Compound	Case	Functional	Remark	Result
transition state of the gas-phase reaction Si(CH3)3(N(CH3)2) + Si(OH)(NH2)3 → Si(CH3)3(OSi(NH2)3) + HN(CH3)2	singlet path; second reactant: a molecular model of a silanol on nitride; surface modeled: silicon nitride	ωB97X-D3(BJ)	-	breaking silicon–nitrogen bond distance 1.89 Å; bond order (Mayer) of the Si–N bond undergoing cleavage 0.76; breaking hydrogen–oxygen bond distance 1.53 Å; bond order (Mayer) of the H–O bond undergoing cleavage 0.20; d(Si–O) of the forming bond 2.34 Å; BO_Mayer(Si–O) of the forming bond 0.32
adsorbate-free Pt (111) facet	C atom (in C8H10O2Ru; bonded to O and Ru, and to Pt of the surface; one of 2 alike) of the adsorbed product of the step Ru(dmbd)(CO)3 → Ru(dmbd)(CO)2* + CO* (dmbd = 2,3-dimethylbutadiene), coverage 0.94 per nm²	r2SCAN ΔSCF on r2SCAN+rVV10 geometries	not checked against measurements; the program warned about the relaxation's electronic state; the product may have lower forms	shift in carbon 1s binding energy, after adding the work function of the surface without adsorbates, from that of carbon bonded to oxygen and ruthenium in Ru(dmbd)(CO)3 vapor -1.40 eV; initial-state part of the C 1s shift (relative to C bonded to O and Ru in gaseous Ru(dmbd)(CO)3, after adding the adsorbate-free surface's work function) 1.12 eV; final-state (screening) part of the C 1s shift (relative to C bonded to O and Ru in gaseous Ru(dmbd)(CO)3, after adding the adsorbate-free surface's work function) -2.52 eV
β-phase Si3N4 (0001) facet with areal densities [Cl] = 6.0 nm⁻² and [NH] = 6.0 nm⁻²	reaction Cl* + aniline → NHPh* + HCl, 1.50 nm² cell	ωB97M-V//r2SCAN+rVV10	r2SCAN+rVV10 missed its lab check on barriers	reaction barrier from the adsorbed state 1.75 eV; transition-state energy relative to the separated reactants 1.29 eV
gas-phase dissociation n-Si4H10⁺ → SiH3SiH2SiH2 + SiH3⁺	parent molecule: tetrasilane	ωB97M-V//ωB97X-D3(BJ)	not checked against measurements	E_diss at 0 K 2.44 eV